Computed values

Crystal	Case	Method	Remark	Transition-state destabilisation relative to the clean surface, both energies referenced to the gas (positive = less stable) [eV]
reaction Ni(CH2CHCH2)(Cp)* → Ni(Cp)* + CH2CHCH2* on Al/Ni-terminated NiAl(110) precovered with 22.4 Ni per nm²	0.94 nm² cell	RPBE//rev-vdW-DF2	the surface itself rearranges; the layer rearranges into a higher form than its reference, and a lower one may exist; only an estimate, as no saddle converged; it binds differently on the clean surface; the clean surface's value is doubtful	-3.20
elementary step SiH$_3$Cl* → SiH$_2$Cl* + H* on the Si-terminated (10$\bar{1}$2) surface of NbSi$_2$ at a preadsorbed Si coverage of 13.7 nm⁻²	1.53 nm² cell	RPBE//rev-vdW-DF2	the layer has a lower arrangement that the search missed; it binds differently on the clean surface	1.01
BH$_3$* + F* → BH$_2$* + HF* on Ru(0001) predosed to 11.8 F per nm²	1.02 nm² cell	optB88-vdW//rev-vdW-DF2	the same calculation in rev-vdW-DF2 missed its lab check on clean surfaces' barriers; only an estimate, as no saddle converged; it binds differently on the clean surface	2.94
the reaction SiH4* → SiH3* + H* on Co/Si-terminated CoSi(100) precovered with 4.3 PF3 per nm²	1.17 nm² cell	RPBE//rev-vdW-DF2	the clean surface's value is doubtful	0.38
reaction Mo(C6H6)2* → Mo(cyclo[CCHCHCHCHCH])(C6H6)* + H* on Mo(321) precovered with 10.8 H per nm²	1.67 nm² cell	optB88-vdW//rev-vdW-DF2	the same calculation in rev-vdW-DF2 missed its lab check on clean surfaces' barriers; the clean surface was searched harder than the layer; it binds differently on the clean surface	2.38
the reaction H2O2* → OOH* + H* on Rh(111) precovered with 1.9 (EtCp) per nm²	1.57 nm² cell	optB88-vdW//rev-vdW-DF2	the same calculation in rev-vdW-DF2 missed its lab check on clean surfaces' barriers; a reactant or product has no intact minimum; the clean surface's cell may differ in width; the clean surface's value is doubtful	-0.02
reaction H2O* + O* → 2 OH* on Ru/Si-terminated CsCl-type RuSi(110) precovered with 14.4 Si per nm²	0.97 nm² cell	optB88-vdW//rev-vdW-DF2	the same calculation in rev-vdW-DF2 missed its lab check on clean surfaces' barriers; the surface itself rearranges; it binds differently on the clean surface	-1.04
reaction IrCp(CO)2* → IrCp(CO)* + CO* on Ir(111) precovered with 5.6 NH per nm²	1.61 nm² cell	optB88-vdW//rev-vdW-DF2	the same calculation in rev-vdW-DF2 missed its lab check on clean surfaces' barriers; the layer has a lower arrangement that the search missed; counts from the reactant's rearranged layer; the top may be too high, as its layer is in a higher form than the reactant's; the search may have missed a lower arrangement of the layer; it binds differently on the clean surface	1.36
reaction Si$_2$Cl$_6$* → SiCl$_2$SiCl$_3$* + Cl* on Si-terminated tetragonal MoSi$_2$(112) precovered with 8.1 CO per nm²	1.24 nm² cell	optB88-vdW//rev-vdW-DF2	the same calculation in rev-vdW-DF2 missed its lab check on clean surfaces' barriers; the layer has a lower arrangement that the search missed; the surface itself rearranges; the layer rearranges into a lower form than its reference; may include a further rebuilding of the surface; only an estimate, as no saddle converged; the clean surface's value is doubtful; it binds differently on the clean surface	1.32
dissociation of adsorbed SiHCl$_3$ into SiCl$_3$* and H* on Si-terminated Mo$_3$Si(110) bearing 3.0 CO per nm²	1.35 nm² cell	r²SCAN+rVV10//rev-vdW-DF2	the same calculation in rev-vdW-DF2 missed its lab check on clean surfaces' barriers; the clean surface's value is doubtful	0.02
reaction Ni(dmap)2* → Ni(CH3N(CH3)CH2C(CH3)O)(dmap)* + H* on Ni/Si-terminated NiSi(111) precovered with 7.8 Ni per nm²	1.54 nm² cell, dmap: 1-dimethylamino-2-propoxide	optB88-vdW//rev-vdW-DF2	the same calculation in rev-vdW-DF2 missed its lab check on clean surfaces' barriers; the barrier may be too high, as the path starts above the reactants' lowest state; the clean surface was searched harder than the layer; it binds differently on the clean surface	0.74
surface reaction Al(CH$_3$)$_2$Cl_ad → Al(CH$_3$)$_2$_ad + Cl_ad on Al-terminated Al$_3$Ta(110) in the presence of 5.7 coadsorbed I per nm²	1.4 nm² cell	optB88-vdW//rev-vdW-DF2	the same calculation in rev-vdW-DF2 missed its lab check on clean surfaces' barriers; the layer rearranges into a higher form than its reference, and a lower one may exist; the clean surface was searched harder than the layer; it binds differently on the clean surface; the clean surface's value is doubtful	0.38
the reaction Pt(CH3)3(Cp)* → Pt(CH3)3* + (Cp)* on Si-terminated PtSi(011) (axes b < a < c) precovered with 3.8 N(CH3)2 per nm²	1.58 nm² cell	RPBE//rev-vdW-DF2	the clean surface's value is doubtful; DFT didn't follow the whole path; it binds differently on the clean surface	1.91
the reaction SiH3N(CH3)2* → SiH2N(CH3)2* + H* on Si-terminated IrSi(011) (axes b < a < c) precovered with 7.6 Si per nm²	1.57 nm² cell	optB88-vdW//rev-vdW-DF2	the same calculation in rev-vdW-DF2 missed its lab check on clean surfaces' barriers; the clean surface's value is doubtful	0.74
reaction Ni(CH2CHCH)* → Ni* + CH2CHCH* on Ni-terminated δ-Ni2Si(100) (axes b < a < c) precovered with 8.6 SiCl per nm²	1.05 nm² cell	rev-vdW-DF2	this method missed its lab check on clean surfaces' barriers; the layer has a lower arrangement that the search missed; the barrier may be far too high, as the path may not begin at the reactant's lowest pose; the saddle has no imaginary mode on a rigid slab; the layer rearranges into a higher form than its reference, and a lower one may exist	3.24
the reaction AlCl3* → AlCl2* + Cl* on Al/Ir-terminated IrAl(110) precovered with 2.9 CH2CHCH2 per nm²	1.02 nm² cell	optB88-vdW//rev-vdW-DF2	the same calculation in rev-vdW-DF2 missed its lab check on clean surfaces' barriers; the saddle has no imaginary mode on a rigid slab; the clean surface's value is doubtful	-0.23
elementary step Ti(C$_6$H$_6$)$_2$* → Ti(C$_6$H$_6$)* + C$_6$H$_6$* on the Si-terminated C54-TiSi$_2$(111) slab bearing 13.2 H per nm²	1.82 nm² cell	r²SCAN+rVV10//rev-vdW-DF2	the same calculation in rev-vdW-DF2 missed its lab check on clean surfaces' barriers; the layer has a lower arrangement that the search missed; the surface itself rearranges; counts from the reactant's rearranged layer; the search may have missed a lower arrangement of the layer; may include a further rebuilding of the surface; DFT didn't follow the whole path; the saddle is mainly another motion than the bond's breaking; it binds differently on the clean surface; the clean surface's value is doubtful	0.38
reaction Al(C2H5)3* → Al(C2H5)2* + C2H5* on Al-terminated RuAl(100) precovered with 1.9 dmbd per nm²	1.61 nm² cell, dmbd: 2,3-dimethylbutadiene	rev-vdW-DF2	this method missed its lab check on clean surfaces' barriers; the layer rearranges into a higher form than its reference, and a lower one may exist; the clean surface's cell may differ in width	1.45
reaction Ti(N(CH3)2)2Cl2* → Ti(N(CH3)2)2Cl* + Cl* on Al-terminated Al3Ti(110) precovered with 7.1 CH3 per nm²	1.4 nm² cell	r²SCAN+rVV10//rev-vdW-DF2	the same calculation in rev-vdW-DF2 missed its lab check on clean surfaces' barriers; the layer has a lower arrangement that the search missed; the layer rearranges into a higher form than its reference, and a lower one may exist; the search may have missed a lower arrangement of the layer; the layer is metastable; only an estimate, as no saddle converged; it binds differently on the clean surface	1.91